{"compound": "ScNi2Ga on InGaAs2(110)", "method": "DFT (r2SCAN)", "specific interfacial energy [J/m^2]": 0.22}
{"compound": "tetragonal Bi2O2Te(103) on top of tetragonal CdZnTe2(112) [zincblende (110)]", "method": "r²SCAN+rVV10 with HSE06 band edges", "ΔEv (Bi2O2Te relative to CdZnTe2) [eV]": 0.03}
{"compound": "film of tetragonal MnF2(100) on tetragonal AlInP2(112) [zincblende (110)]", "method": "r²SCAN+rVV10", "work of separation [J/m^2]": 0.67, "shortest interatomic distance across the interface [Å]": 1.77, "interface dipole barrier [eV]": 0.18}
{"compound": "interstitial F atom at the Si0.75Ge0.25-on-Si(110) interface", "system": "1.19 x 10^14 cm^-2", "method": "hybrid DFT (HSE06)", "remark": "the alloy is an ordered stand-in", "energy of an interstitial in Si away from the interface, relative to the main interface site [eV]": 0.04, "E_rel of the interface interstitial vs. the main interface site [eV]": 0.00, "ΔE (interstitial in Si0.75Ge0.25 interior minus main interface site) [eV]": 0.01}
{"compound": "film of cubic Ir(110) on trigonal BaSb2O6(10-11)", "method": "r²SCAN+rVV10", "remark": "this method failed a lab check: work of separation", "work of separation [J/m^2]": 2.01}
{"compound": "AlAs/AlP on GaAs(001)", "method": "HSE06 with spin–orbit coupling", "ΔEc (AlP relative to AlAs) [eV]": -0.427, "ΔEv (AlAs relative to AlP) [eV]": 0.342, "calculated bandgap of AlAs [eV]": 1.971, "calculated bandgap of AlP [eV]": 1.886}
{"compound": "type-B CoSi2(111)/Si(111) contact with Zr dopant on the interfacial Co site", "system": "0.65 x 10^14 cm^-2", "method": "DFT (r2SCAN)", "remark": "another sort of site lies lower; an idealized interface; this method failed its lab check", "n-SBH shift relative to the undoped interface [eV]": -0.05}
{"compound": "TaSi2/Si(111) Schottky junction, with segregated As", "method": "DFT (r2SCAN)", "specific interfacial energy [J/m^2]": 1.70}
{"compound": "Pd2Si/AlSb(001) Schottky junction", "method": "DFT (r2SCAN)", "specific interfacial energy [J/m^2]": 0.44}
{"compound": "CaSnO3/KTaO3 on Sr0.5Pb0.5TiO3(001)", "method": "a dielectric-dependent hybrid with spin–orbit coupling", "ΔEv (CaSnO3 relative to KTaO3) [eV]": -0.550, "calculated bandgap of CaSnO3 [eV]": 5.129, "calculated bandgap of KTaO3 [eV]": 3.836}
{"compound": "KTa0.25Nb0.75O3/NaTaO3 on KTa0.25Nb0.75O3(001)", "method": "a dielectric-dependent hybrid with spin–orbit coupling", "remark": "this method failed a lab check: barrier for electrons", "ΔEc (NaTaO3 relative to KTa0.25Nb0.75O3) [eV]": 0.946}
{"compound": "film of monoclinic InGa3N4(010) [wurtzite (11-20)] on orthorhombic InGaN2(100) [wurtzite (11-20)]", "method": "r²SCAN+rVV10", "work of separation [J/m^2]": 3.65, "shortest interatomic distance across the interface [Å]": 1.98, "interface dipole barrier [eV]": 0.64}
{"compound": "Pt3Sn(111) coating on MgSiN2(100)", "method": "r²SCAN+rVV10 with HSE06 band edges", "ΦBn [eV]": 3.79}
{"compound": "film of CrSi2-type TaGe2(0001) on rhombohedral MgB9N(0001)", "method": "r²SCAN+rVV10", "remark": "this method failed a lab check: work of separation", "work of separation [J/m^2]": 2.82}
{"compound": "P63/mcm Hf5Si3(10-10) on Ia-3 Dy2O3(110)", "method": "r²SCAN+rVV10", "shortest interatomic distance across the interface [Å]": 2.07, "interface dipole barrier [eV]": 2.91}
{"compound": "film of hexagonal AlN(11-20) on orthorhombic Bi2MoO6(120)", "method": "r²SCAN+rVV10", "work of separation [J/m^2]": 1.72, "shortest interatomic distance across the interface [Å]": 1.75, "interface dipole barrier [eV]": 0.09}
{"compound": "GaSb/AlxGa1−xSb (x = 0.125) on GaSb(001)", "method": "HSE06 with spin–orbit coupling", "ΔEc (Al0.125Ga0.875Sb relative to GaSb) [eV]": 0.067, "ΔEv (GaSb relative to Al0.125Ga0.875Sb) [eV]": 0.060, "calculated bandgap of GaSb [eV]": 0.589, "calculated bandgap of Al0.125Ga0.875Sb [eV]": 0.716}
{"compound": "ScGe on ZnO(000-1)", "method": "DFT (r2SCAN)", "specific interfacial energy [J/m^2]": -5.36}
{"compound": "MoB/Si(111) Schottky junction", "method": "r²SCAN with HSE06 band edges", "remark": "this method failed its lab check", "ΦBn [eV]": 0.63, "ΦBp [eV]": 0.49}
{"compound": "Tl in place of Ge or Si at the interface of Si on Si0.75Ge0.25(001)", "system": "1.66×10¹⁴ per cm²", "method": "DFT (r2SCAN)", "remark": "the alloy is an ordered stand-in", "site energy when replacing silicon in the interior of Si0.75Ge0.25, with the main interface site taken as zero [eV]": 0.03, "site energy when replacing germanium in the interior of Si0.75Ge0.25, with the main interface site taken as zero [eV]": 0.05, "energy at the Si site in the sixth atomic layer of Si0.75Ge0.25 relative to the main interface site [eV]": -0.03, "energy to move the dopant from the main interface site to the Si site in the third atomic layer of Si0.75Ge0.25 [eV]": 0.00, "energy at the Ge site in the second atomic layer of Si0.75Ge0.25 relative to the main interface site [eV]": 0.06, "energy at the Si site in the second atomic layer of Si0.75Ge0.25 relative to the main interface site [eV]": 0.02}
{"compound": "HfN/GaN(10-10) Schottky junction", "method": "DFT (r2SCAN)", "specific interfacial energy [J/m^2]": 0.18}
{"compound": "1L-MoSi2N4 on a TaN(110) electrode", "method": "r²SCAN+rVV10 with HSE06 band edges", "remark": "this method failed a lab check: a barrier's change between two contacts, against spectra", "ΦBn [eV]": -0.015, "ΦBp [eV]": 2.392}
{"compound": "α-FeSi2/AlSb(110) Schottky junction", "method": "r²SCAN with HSE06 band edges", "remark": "this method failed a lab check: a barrier's change between two contacts on one III–V crystal; this method failed a lab check: a barrier's change between two nitrides or other such compounds on Si or Ge", "ΦBn [eV]": 1.32, "ΦBp [eV]": 0.26}
{"compound": "1L-HfS2 on an Ir(100) electrode", "method": "r²SCAN+rVV10", "remark": "the sheet didn't stay whole", "unrelaxed work of separation W_sep [J/m^2]": 2.160, "vertical distance between the monolayer and the surface [Å]": 2.145, "work function Φ of the contact [eV]": 5.749, "vacuum level change (sheet-covered minus bare surface) [eV]": -0.634}
{"compound": "P6/mmm YB2(11-20) on Fd-3m ZnFe2O4(100)", "method": "r²SCAN+rVV10 with HSE06 band edges", "remark": "this method failed a lab check: a barrier's change between two metals on one substrate", "ΦBn [eV]": 0.89, "ΦBp [eV]": 1.99}
{"compound": "CdS0.6875Se0.0625Te0.25/HgxCd1−xSe (x = 0.5625) on GaSb(001)", "method": "HSE06 with spin–orbit coupling", "ΔEc (Hg0.5625Cd0.4375Se relative to CdS0.6875Se0.0625Te0.25) [eV]": -0.833, "ΔEv (CdS0.6875Se0.0625Te0.25 relative to Hg0.5625Cd0.4375Se) [eV]": -0.178, "calculated bandgap of CdS0.6875Se0.0625Te0.25 [eV]": 1.412, "calculated bandgap of Hg0.5625Cd0.4375Se [eV]": 0.401}
{"compound": "film of hexagonal YCuO2(10-10) on distorted antiperovskite Ca3AsN(110)", "method": "r²SCAN+rVV10", "work of separation [J/m^2]": 1.12, "shortest interatomic distance across the interface [Å]": 1.83, "interface dipole barrier [eV]": 0.89}
{"compound": "R-3m Sb(0001) on Fd-3m Si(111)", "method": "r²SCAN+rVV10", "shortest interatomic distance across the interface [Å]": 2.63}
{"compound": "crystalline Hf3ZrC4/amorphous ZrO2 interface, with 4.5 O/nm² at the interface", "method": "r²SCAN with HSE06 band edges", "remark": "a learned potential made the glass; doubtful", "ΦBp [eV]": 4.482}
{"compound": "chalcopyrite CuAlTe2(001) on top of tetragonal CdSnP2(100), coincidence cell 2", "method": "r²SCAN+rVV10", "remark": "not checked against measurements", "ΔEv (CuAlTe2 relative to CdSnP2) [eV]": 0.87, "ΔEc (CuAlTe2 relative to CdSnP2) [eV]": 1.60}
{"compound": "film of cubic Sc2O3(110) on cubic C(110)", "method": "r²SCAN+rVV10", "shortest interatomic distance across the interface [Å]": 1.44}
{"compound": "CdNb/amorphous ZrO2 interface", "method": "r²SCAN with HSE06 band edges", "remark": "a learned potential made the glass; doubtful", "ΦBp [eV]": 4.043}